| compound | symmetry | case | functional | result |
|---|---|---|---|---|
| (10-11) rhombohedral KCsSb surface | R-3m, No. 166 | - | r²SCAN | valence band maximum below the vacuum level 1.72 eV |
| tetragonal SnCdAg2Te4 | I-42m, No. 121 | - | HSE06+D3 | mean atomic volume 32.2 A^3/atom |
| cubic Sc3MgCO3 | Pm-3m, No. 221 | - | r2SCAN, from the optical spectrum | plasma frequency of the Drude term 4.13 eV |
| orthorhombic PtCo2 | Immm, No. 71 | - | r²SCAN | calculated bandgap energy 0.00 eV |
| InGeTe | R-3m | - | r2SCAN+rVV10 | mean atomic volume 31.1 A^3/atom |
| trigonal Ti9N8 | P-31m, No. 162 | spin-orbit: if heavy | r²SCAN | α²F-weighted log-average phonon energy from r2SCAN, including any correction for SOC 38.3 meV; clean-limit London penetration depth (r2SCAN, with any spin-orbit correction) 68 nm; coherence length ξ of the defect-free superconductor from r2SCAN, with any correction for spin-orbit interaction 82 nm; spread of the SC gap Δ(k) over the FS (r2SCAN, incl. any SOC correction) 37 %; λ × mean-squared phonon energy from r2SCAN (SOC correction included, if any) 1123 meV² |
| Mg2Ir3Si | P63/mmc | - | r²SCAN | bulk modulus B 192 GPa |
| Ba4BiZr2SbO12 | R3 | - | r²SCAN | theoretical density 6.80 g/cm³; energy relative to competing phases 14 meV/atom; cohesion energy 5.82 eV per atom |